Simulation summary

| Formula | System | Theory | Hirshfeld charge on the Sn atom [e] | Hirshfeld charge on the bis(trimethylsilyl)amido ligand [e] | Hirshfeld charge on the hydroxo ligand [e] |
|---|---|---|---|---|---|
| gaseous Sn(hmds)(OH) | name: (bis(trimethylsilyl)amido)(hydroxo)tin | ωB97X-D3(BJ) | 0.46 | -0.22 | -0.23 |